With DFT-r2SCAN, we obtain for Zr at the Rh/TiN coincidence phase boundary with (111) planes facing each other and Ti-terminated TiN (solute coverage 1 atom per 1.00 nm², 16:13 coincidence cell, 13.9° rotation, TiN strained -0.4% and -0.4%) (remark: not checked against measurements; an idealized interface, with no sites tried inside the TiN; the conductor would break within itself first) a surface segregation energy, substitutional solute in bulk Rh to the Rh fracture surface, negative if bound of -0.31 eV.